Computed values

| Crystal | Symmetry | Theory | Calculated energy gap [eV] | experiment |
|---|---|---|---|---|
| LaPt2Ga2 | I4/mmm | DFT-r2SCAN | 0.00 | - |
| Li2GaBO4 | I-4 | DFT-HSE06 | 6.58 | - |
| AgAsSe2 | R-3m | DFT-HSE06 | 0.38 | AgAsSe2 (rocksalt (B1), Fm-3m): band gap = 0.9 eV |
| Y2MgCo2 | Immm | DFT-r2SCAN | 0.00 | - |
| C41H35FeNP2 | P1 | DFT-HSE06 | 3.38 | - |
| C14H10Br3N5O4 | P-1 | r²SCAN+rVV10 | 2.39 | - |
| LaCuPb | P63/mmc | DFT-HSE06 | 0.00 | - |
| Tl2BaThI8 | P2/m | r²SCAN+rVV10 | 2.61 | - |